With DD-PBE0 on HSE06 geometries, we obtain for an O_i-Ga_Al pair in alpha-Al2O3 [R-3c, No. 167] (charge +1, spin 1/2, about C1 symmetry, nucleus: O with 4 Al at 1.85 to 2.05 Å, 2.26 Å from the atom with the most spin) an isotropic ¹⁷O hyperfine coupling a of -27.8 MHz, an axial ¹⁷O hyperfine coupling b (A∥ = a + 2b) of -18.2 MHz, a quadrupole coupling eQVzz/h of ¹⁷O of 1.87 MHz and a net spin on the atom (in its Voronoi cell) of 0.101 electrons.